Calculated properties

We ran r2SCAN+rVV10 on Tl6BrCl5 (No. 12) and found that its formation enthalpy is -1.13 eV per atom.